Calculated properties

compound; case; theory; remark; result
freestanding (011)-oriented HfO2 thin film 8 cation layers thick, cut from the ferroelectric orthorhombic Pca2_1 phase; polar c axis, bare surfaces, positive and negative faces defined by the polarization before relaxation; r2SCAN+rVV10; "not checked against measurements; the film left that phase as it relaxed, and what it became depends on the search"; "average bond length in cation layer 1 from the positive polar surface 2.104 Å; average bond length in cation layer 2 from the positive polar surface 2.128 Å; average bond length in cation layer 3 from the positive polar surface 2.109 Å; average bond length in cation layer 4 from the positive polar surface 2.116 Å; average bond length in cation layer 5 from the positive polar surface 2.116 Å; average bond length in cation layer 6 from the positive polar surface 2.109 Å"
freestanding ZrO2 membrane with (111) faces and 5 cation layers, derived from the monoclinic P21/c polymorph; -1.5% in-plane biaxial strain, unpassivated; r2SCAN+rVV10; not checked against measurements; "⟨d_bond⟩ in cation layer 1 from the surface (both faces averaged) 2.107 Å; ⟨d_bond⟩ in cation layer 2 from the surface (both faces averaged) 2.129 Å; ⟨d_bond⟩ in cation layer 3 from the surface (both faces averaged) 2.130 Å"